Computed values

cubic Ti₄Cu₉Ag₃ [Pm3̄m, cubic]
functional: EAM (force field)
remark: doubtful: the cell and its end members may not have kept one structure
mixing energy relative to TiCu₃ and TiAg₃ in the Fm3̄m structure: 2.386 meV atom⁻¹